DFT results

compound & symmetry & system & theory & remark & result \\
\hline
amorphous In-Ga oxide (In:Ga = 1:2) & - & nearest metal to an H on metal at an O vacancy holding one H (charge +1) & HSE06 ΔSCF on r2SCAN geometries & not checked against measurements; a learned potential made the glass; without the cell's charged background, about 0.2 eV higher per unit of positive charge; some sites aren't minima in HSE06; some sites include a lasting rearrangement of the glass & core-level Ga 2p binding-energy shift (relative to its element's mean in the defect-free film, mean over 21 sites where that is Ga) 0.13 eV; core-level Ga 2p binding-energy shift (relative to its element's mean in the defect-free film, lowest of 21 sites where that is Ga) -0.49 eV; core-level Ga 2p binding-energy shift (relative to its element's mean in the defect-free film, highest of 21 sites where that is Ga) 0.50 eV; core-level Ga 2p binding-energy shift (relative to its element's mean in the defect-free film, mean over the 13 sites where it's bonded to 3 O and 1 H) 0.11 eV; core-level Ga 2p binding-energy shift (relative to its element's mean in the defect-free film, mean over the 8 sites where it's bonded to 4 O and 1 H) 0.15 eV \\
amorphous oxide with a metal composition of In:Ga:Zn = 1:1:4 & - & Ga atom (with a share of the trapped electrons; neighbours O at 1.86, 1.88 and 1.96 Å; nearest metal Zn at 2.46 Å; 1.83 Å from the defect) at an O vacancy holding one H (charge -1; as H on metal; the missing O was bonded to 1 Ga and 2 Zn; nearest metals Zn at 1.4 Å, Ga at 1.8 Å, Zn at 2.0 Å, Zn at 3.4 Å and In at 3.6 Å) & r2SCAN ΔSCF & not checked against measurements; a learned potential made the glass; it may ionize in a larger cell; metals trap two of the electrons, and in HSE06 such forms are almost never as stable as charge +1; without the cell's charged background, about 0.2 eV higher per unit of positive charge & core-level Ga 2p binding-energy shift (relative to its element's mean in the defect-free film) -1.26 eV \\
amorphous oxide with a metal composition of In:Ga:Zn = 1:2:1 & - & Ga atom (with a share of the trapped electrons; neighbours O at 1.88, 1.90 and 1.93 Å; nearest metal In at 2.70 Å; 1.42 Å from the defect) at an O vacancy (charge 0; the missing O was bonded to 1 In and 3 Ga; nearest metals Ga at 1.4 Å, In at 2.0 Å, Ga at 2.3 Å, Ga at 2.6 Å and Ga at 3.5 Å) & HSE06 ΔSCF on r2SCAN geometries & not checked against measurements; a learned potential made the glass & core-level Ga 2p binding-energy shift (relative to its element's mean in the defect-free film) -0.24 eV \\
amorphous Ga-Zn-O with Ga:Zn = 1:1 & - & Ga atom (with a share of the trapped electrons; neighbours O at 1.90, 1.90 and 1.92 Å; nearest metal Zn at 2.34 Å; 1.37 Å from the defect) at an O vacancy (charge 0; the missing O was bonded to 2 Ga and 1 Zn; nearest metals Ga at 1.4 Å, Zn at 1.9 Å, Ga at 2.0 Å, Ga at 3.3 Å and Ga at 3.4 Å) & LAK ΔSCF on r2SCAN geometries & not checked against measurements; a learned potential made the glass & core-level Ga 2p binding-energy shift (relative to its element's mean in the defect-free film) -1.00 eV \\
amorphous Ga-Zn-O with Ga:Zn = 1:2 & - & Ga atom (with a share of the trapped electrons; neighbours O at 1.89, 1.93 and 1.94 Å; nearest metal Zn at 2.47 Å; 1.49 Å from the defect) at an O vacancy (charge 0; the missing O was bonded to 1 Ga and 2 Zn; nearest metals Ga at 1.5 Å, Zn at 1.5 Å, Zn at 2.1 Å, Ga at 3.2 Å and Zn at 3.4 Å) & r2SCAN ΔSCF & not checked against measurements; a learned potential made the glass & core-level Ga 2p binding-energy shift (relative to its element's mean in the defect-free film) -0.08 eV \\
amorphous In-Ga-O with In:Ga = 2:1 & - & Ga atom (with a share of the trapped electrons; neighbours O at 1.88, 1.90 and 1.94 Å; nearest metal Ga at 2.55 Å; 1.68 Å from the defect) at an O vacancy (charge 0; the missing O was bonded to 2 In and 2 Ga; nearest metals Ga at 1.6 Å, Ga at 1.7 Å, In at 2.6 Å, In at 2.8 Å and Ga at 3.4 Å) & HSE06 ΔSCF on r2SCAN geometries & not checked against measurements; a learned potential made the glass; includes a lasting rearrangement of the glass & core-level Ga 2p binding-energy shift (relative to its element's mean in the defect-free film) 0.10 eV \\
monoclinic gallia & - & Zn–vacancy defect pair ($\mathrm{Zn_{Ga}}$–$\mathrm{V_{O}}$), charge +1, on the O site with 3 Ga at 1.84 to 1.94 Å and the Ga site with 4 O at 1.84 to 1.87 Å, atom: Ga with 5 O at 1.89 to 2.02 Å, 2.2 Å from the defect & PBEsol ΔSCF on r2SCAN geometries & such values missed their lab check, which had only other elements & core-level Ga 2p binding-energy shift (relative to the same site in the perfect crystal) 0.88 eV; core-level Ga 2p binding-energy shift (relative to the mean over Ga's sites in the perfect crystal) 0.81 eV \\
Al$_{0.25}$Ga$_{0.75}$N/Si$_{3}$N$_{4}$ heterostructure formed on the polar surfaces of Al$_{0.25}$Ga$_{0.75}$N & - & Ga atom (bonded to 4 N at 1.84 to 1.97 Å; 1.8 Å from the defect's centre; 1.5 Å into the Al0.25Ga0.75N from the interface at the N face (000-1) of Al0.25Ga0.75N) at an N dangling bond (backed by three Ga) (charge -1; 1.0 Å into the Al0.25Ga0.75N from the interface at the N face (000-1) of Al0.25Ga0.75N) in a stack & HSE06 ΔSCF & atoms' shifts narrowly missed their lab check; one small model of the interface & core-level Ga 2p binding-energy shift (relative to the mean line inside the Al0.25Ga0.75N without the defect) -0.57 eV \\
amorphous Ga-Zn-O with Ga:Zn = 2:1 & - & Ga atom (neighbours O at 1.90, 1.92, 1.93, 1.97 and 2.00 Å; nearest metal Zn at 2.96 Å; 3.78 Å from the defect) at an O vacancy (charge +2; the missing O was bonded to 2 Ga and 1 Zn; nearest metals Zn at 1.7 Å, Ga at 2.2 Å, Ga at 2.6 Å, Ga at 3.1 Å and Zn at 3.1 Å) & r2SCAN ΔSCF & not checked against measurements; a learned potential made the glass; includes a lasting rearrangement of the glass; without the cell's charged background, about 0.2 eV higher per unit of positive charge & core-level Ga 2p binding-energy shift (relative to its element's mean in the defect-free film) -0.18 eV \\
a-HfO$_{2}$/a-InGa$_{3}$Zn$_{2}$O$_{8}$ stack & - & Ga atom (bonded to 4 O at 1.84 to 1.87 Å; 2.4 Å from the defect's centre; 2.3 Å into the amorphous InGa3Zn2O8 from the interface) at an O vacancy with added H (charge +3; 4.2 Å into the amorphous InGa3Zn2O8 from the interface) in a stack & PBEsol ΔSCF on HSE06 geometries & atoms' shifts narrowly missed their lab check; one small model of the interface; includes a wider rearrangement of the stack; atoms move off their sites; the passivant doesn't stay bonded at the defect & core-level Ga 2p binding-energy shift (relative to the mean line inside the amorphous InGa3Zn2O8 without the defect) 0.96 eV; initial-state part of the Ga 2p shift (relative to the mean line inside the amorphous InGa3Zn2O8 without the defect) 0.98 eV; final-state (screening) part of the Ga 2p shift (relative to the mean line inside the amorphous InGa3Zn2O8 without the defect) -0.02 eV \\
InGaZnO$_{4}$ in a low-density amorphous state at 5.53 g/cm³ & - & Ga atom (with a share of the trapped electrons; neighbours O at 1.87, 1.90 and 1.93 Å; nearest metal In at 2.72 Å; 1.76 Å from the defect) at an O vacancy (charge 0; the missing O was bonded to 2 In and 2 Ga; nearest metals Ga at 1.8 Å, In at 1.9 Å, Ga at 2.4 Å, In at 2.6 Å and Ga at 3.4 Å) & LAK ΔSCF on r2SCAN geometries & not checked against measurements; a learned potential made the glass & core-level Ga 2p binding-energy shift (relative to its element's mean in the defect-free film) -0.94 eV \\
zinc-blende gallium(III) arsenide & #216 & N–S defect pair ($\mathrm{N_{As}}$–$\mathrm{S_{As}}$), charge +1, atom: Ga with 1 N at 2.03 Å, 2 As at 2.48 Å and 1 S at 2.62 Å, 2.0 Å from the defect & HSE06 ΔSCF on r2SCAN geometries & such values missed their lab check, which had only other elements; one k-point can split like atoms by about 0.3 eV & core-level Ga 2p binding-energy shift (relative to the perfect crystal) 0.97 eV \\